First-principles data

| Crystal | Case | Theory | Remark | Adsorption energy E_ads (negative = exothermic) [eV] |
|---|---|---|---|---|
| Al2Cl6 adsorbed on α-cristobalite SiO2(101) with 4.9 single silanols per nm² | coverage 0.61 per nm², intact | rev-vdW-DF2//r2SCAN+rVV10 | the same calculation in r2SCAN+rVV10 missed its lab check; partly dissociated, with a bond stretched by over 18%; at best metastable, as a reacted form is lower in r2SCAN+rVV10 | -1.20 |